First-principles data

amorphous Si3N4 with 4.3 NH2 and 4.3 NH per nm², Hf atom (bonded to 4 O, and to 2 N of the surface) of intact adsorbed Hf(OMe)4, coverage 0.86 per nm²
functional: HSE06 ΔSCF on r²SCAN+rVV10 geometries
remark: not checked against measurements; one small patch, and a learned potential made the glass; the surface is metastable, as it has a lower form; less sure for a transition metal in a compound
core-level Hf 4f7/2 binding-energy shift (relative to Hf bonded to 4 O in gaseous Hf(OMe)4): -1.15 eV

hydroxylated m-HfO2(-111) slab with 2.3 singly coordinated and 2.3 bridge-bonded OH groups per nm² of surface, Hf atom (in C9H21HfO3; bonded to 3 O, and to 2 O of the surface) of the adsorbed product of the step O-H* + Hf(OiPr)4 → O-Hf(OiPr)3* + iPrOH, coverage 0.76 per nm²
functional: r²SCAN ΔSCF on r²SCAN+rVV10 geometries
remark: its lab check passed, but had no case like this; the product may have lower forms; less sure for a transition metal in a compound
binding energy offset of the hafnium 4f7/2 photoemission peak from the substrate's own peak: -0.08 eV
initial-state component of the Hf 4f7/2 binding energy shift with respect to the substrate line: -0.35 eV
Hf 4f7/2 core-level shift from the substrate line (final-state part only): 0.27 eV

amorphous SiO2 surface at a coverage of 4.1 OH per nm², Hf atom (in C6H16HfN2; bonded to 2 N, and to 2 O of the surface) of the adsorbed product of the step O-H* + O-Hf(NEtMe)3* → (O)2Hf(NEtMe)2* + HNEtMe (earlier: Hf(NEtMe)4 binds at O-H and loses NEtMe as HNEtMe), coverage 0.69 per nm²
functional: r²SCAN ΔSCF on r²SCAN+rVV10 geometries
remark: not checked against measurements; one small patch, and a learned potential made the glass; the surface is metastable, as it has a lower form; the product may have lower forms; less sure for a transition metal in a compound
Hf 4f7/2 core-level shift (CLS) referenced to Hf coordinated by 4 N in the free Hf(NEtMe)4 molecule: 1.39 eV
initial-state part of the Hf 4f7/2 shift (relative to Hf bonded to 4 N in gaseous Hf(NEtMe)4): 1.67 eV
final-state (screening) part of the Hf 4f7/2 shift (relative to Hf bonded to 4 N in gaseous Hf(NEtMe)4): -0.28 eV

Si(100)-(2×1), with one H on each dimer atom, Hf atom (in C3H9HfO3; bonded to 3 O, and to Si of the surface) of the adsorbed product of the step Si-H* + Hf(OMe)4 → Si-Hf(OMe)3* + MeOH, coverage 0.85 per nm²
functional: HSE06 ΔSCF on r²SCAN+rVV10 geometries
remark: not checked against measurements; the product may have lower forms; less sure, as electrons probably drifted into a level that the hole pulls down; less sure for a transition metal in a compound
core-level Hf 4f7/2 binding-energy shift (relative to Hf bonded to 4 O in gaseous Hf(OMe)4): -0.74 eV

Mo(110) with half a monolayer of O adsorbed at three-fold hollows in a (2×1) pattern, Hf atom (bonded to 4 I, and to 2 O of the surface) of intact adsorbed HfI4, coverage 0.89 per nm²
functional: r²SCAN ΔSCF on r²SCAN+rVV10 geometries
remark: not checked against measurements; less sure for a transition metal in a compound
shift in Hf 4f7/2 core ionisation energy (binding energy plus adsorbate-free surface work function) relative to hafnium attached to 4 I in HfI4 gas: -2.07 eV
initial-state Hf 4f7/2 binding energy shift (vs. Hf bound to 4 I in gaseous HfI4, work function of the adsorbate-free surface added): -0.07 eV
screening contribution to the Hf 4f7/2 binding energy shift with respect to Hf bound to 4 I in gaseous HfI4, with the work function of the adsorbate-free surface added: -2.00 eV

dimerized (100) surface of Si0.5Ge0.5 with (2×1) periodicity and one hydrogen atom adsorbed on each dimer atom, Hf atom (in C6H18HfN3; bonded to 3 N, and to Si of the surface) of the adsorbed product of the step Si-H* + Hf(NMe2)4 → Si-Hf(NMe2)3* + HNMe2, coverage 0.82 per nm²
functional: r²SCAN ΔSCF on r²SCAN+rVV10 geometries
remark: not checked against measurements; one random arrangement of the alloy; the product may have lower forms; less sure for a transition metal in a compound
Hf 4f7/2 binding energy shift relative to Hf bonded to 4 N in gas-phase Hf(NMe2)4: -0.18 eV
initial-state part of the Hf 4f7/2 shift (relative to Hf bonded to 4 N in gaseous Hf(NMe2)4): 1.25 eV
final-state (screening) part of the Hf 4f7/2 shift (relative to Hf bonded to 4 N in gaseous Hf(NMe2)4): -1.43 eV

Ir(111) surface with a 1/4 ML (2×2) oxygen overlayer in fcc hollow sites, Hf atom (bonded to 4 I, and to O and 2 Ir of the surface) of intact adsorbed HfI4, coverage 0.98 per nm²
functional: PBEsol ΔSCF on r²SCAN+rVV10 geometries
remark: not checked against measurements; partly dissociated, with a bond stretched by over 18%; at best metastable, as a reacted form is lower; a bond of the surface opens; less sure for a transition metal in a compound
shift in Hf 4f7/2 core ionisation energy (binding energy plus adsorbate-free surface work function) relative to hafnium attached to 4 I in HfI4 gas: -2.29 eV